Ni₂LuSiH [Cmcm, No. 63] / r2SCAN / field gradient Vzz (Lu): -12.3 ×10²¹ V/m² / field gradient's asymmetry (Lu): 0.73 / quadrupole coupling size (Lu): 1041 MHz / highest NQR line (Lu): 211 MHz / field gradient Vzz (Ni): -1.10 ×10²¹ V/m² / field gradient's asymmetry (Ni): 0.64
Ta3V3Pt2 [R32] / r2SCAN / volume: 15.6 Å³/atom
PdMg₆Sb₂ [P-62m, No. 189] / r2SCAN / plasma frequency: 3.81 eV / rms Fermi velocity: 5.04 ×10⁵ m/s / resistivity times mean free path: 18.6 ×10⁻¹⁶ Ω m² / lowest plasma frequency: 3.57 eV / highest plasma frequency: 3.93 eV / resistivity times mean free path along best axis: 17.8 ×10⁻¹⁶ Ω m²
YGeBi [Cmcm, No. 63] / r2SCAN+rVV10 / interband ε2 (0.5 eV): 79 / interband ε2 (0.75 eV): 37 / interband ε2 (1 eV): 28 / interband ε2 (1.25 eV): 21 / interband ε2 (1.5 eV): 18 / interband ε2 (2 eV): 17
AuAg₂Pd₆ [Fmmm, No. 69] / r2SCAN / electrons per atom (filled shells, Pd 4d): 9.4 / band centre from the Fermi level (filled shells, Pd 4d): -2.15 eV / electrons per atom (filled shells, Ag 4d): 9.8 / band centre from the Fermi level (filled shells, Ag 4d): -4.17 eV / electrons per atom (filled shells, Au 5d): 9.7 / band centre from the Fermi level (filled shells, Au 5d): -3.97 eV
TcF₆ [Pnma, No. 62] / HSE06 / calculated least direct gap: 1.79 eV
Y5Rh4Ir [P4/mmm] / r2SCAN / states at the Fermi level: 0.40 per eV per atom
Al₃Y₁₀Sb₃ [P-62m, No. 189] / r2SCAN / resistivity times mean free path along worst axis: 57.8 ×10⁻¹⁶ Ω m² / spin polarisation of current: 3 %